Computed values

η-AuSn₄ (Ccce, No. 68), (010) plane strained biaxially by +1.6% by HSE06 -> calculated energy band gap 0.00 eV